First-principles data

hydroxylated monoclinic HfO2(-111), with 2.3 terminal OH and 2.3 bridging OH per nm², surface O atom (bonded to 2 Hf, and to Zr of the adsorbate; accepting an H bond from O; 0.7 Å below the adsorbate-free surface's top heavy atom) beside reacted ZrCl4 (split into Cl3Zr (on Hf and O) and Cl (on Hf)), coverage 0.76 per nm²; r2SCAN+rVV10 (remark: other products may be lower); length of the shortest oxygen–hafnium bond 2.11 Å; largest bond length d(O–Hf) 2.22 Å; O–Zr bond length to the adsorbate 2.01 Å; H···acceptor distance of the hydrogen bond accepted from O 1.67 Å